Formula; Space group; System; Theory; Remark; Result
ε-FeSi; -; Ru dopant on a Si site (RuSi), 1 in 16; GGA-PBEsol; doubtful; energy of substitution 2.62 eV
As4CaLi2Zr; No. 99; -; GGA-PBEsol; -; DOS within ~0.4 eV of EF 0.272 states/eV per atom
AsCuO4; No. 15; neutral Cu-on-As antisite (CuAs), 36-atom cell; HSE; -; "mean outward relaxation of the nearest neighbours around the defect 0.139 Å; max. displacement of host atoms 0.182 Å"
Si6VW2; No. 21; neutral vanadium vacancy (Vac_V), 36-atom cell; r²SCAN; -; DOS within ~0.4 eV of EF 0.282 states/eV per atom
Ba2Cu4Sb3Sn; No. 115; neutral Cu vacancy (VCu) (site 1 of 3), 30-atom cell; r²SCAN; -; DOS within ~0.4 eV of EF 0.367 states/eV per atom
Se4Sr5Te; No. 87; (100) surface plane, 19.9 Å film; HSE12s+SOC; -; CBM depth below vacuum 2.21 eV
Ga2STe; -; 2D form; DFT-LDA; -; average electron effective mass 0.20 m_0
Sc2PdSi2; -; (100) film, about 13 Å thick (on the ordered crystal's own axes), with Mg for the outermost Sc; r²SCAN; -; calculated bandgap 0.00 eV
HgS4SeZn4; No. 44; (100) surface plane, 5.8 Å film; GGA-PBEsol; -; γ_surf 0.47 J/m²
Mg2PtSn; P4/mmm; -; r²SCAN; -; formation energy -0.53 eV atom⁻¹
RuSeTe; No. 14; (100) surface plane, 12.3 Å film; MGGAC; -; CBM depth below vacuum 4.02 eV
AgPSr; No. 194; Sb dopant on a P site (SbP), 1 in 8; TASK; -; "calculated widest band gap in the vicinity of the Fermi level 0.922 eV; calculated electronic gap between occupied and empty levels 0.922 eV"
Si4Zr5; No. 193; Ge dopant on a Si site (GeSi) (13-fold site), 1 in 16; r2SCAN+SOC; -; DOS within ~0.4 eV of EF 0.480 states/eV per atom
GeHf3; No. 1; neutral Hf vacancy (VHf) (next to 3 Ge and 10 Hf), 32-atom cell; HSE03; -; DOS within ~0.4 eV of EF 0.713 states/eV per atom
YSeF; P63/mmc; (11-20) surface, 7.9 Å film; r2SCAN+SOC; -; γ_surf 0.74 J/m²
Al3As2InSb2; No. 160; -; GGA-PBEsol; -; "polycrystalline transverse sound velocity 2.596 km/s; Debye temperature from elastic constants 285.9 K"
NbS; No. 187; -; v2-sregTM; -; DOS within ~0.4 eV of EF 0.622 states/eV per atom
Al2Cu2Se3Te; No. 5; -; PET-OMat-S (machine-learned potential); -; "Hill shear modulus 26.12 GPa; aggregate Young's modulus Y (VRH) 68.35 GPa; Poisson's ratio νH in the Hill approximation 0.308"
Cd2SeTe; No. 156; -; r²SCAN; -; "unit cell dimension a 4.487 Å; unit cell dimension c 7.339 Å"
AlAs2In2N; No. 119; (100) surface plane, 5.9 Å film; DFT-LDA; -; valence band maximum below the vacuum level 4.84 eV
Lu2BiO2; I4/mmm; (101) surface, 7.2 Å film; r²SCAN; -; DOS within ~0.2 eV of EF 0.201 states/eV per atom
ZrCu2Zn10; P-1; -; SOGGA; -; DOS within ~0.4 eV of EF 0.289 states/eV per atom
Ag3Au8Sr; No. 8; -; r2SCAN+rVV10; doubtful: it includes the strain energy of another functional's geometry; formation energy -0.20 eV atom⁻¹
HfZrTa2Si2; -; (100) film, about 8 Å thick, with V for the outermost Ta; HISS; -; calculated bandgap 0.00 eV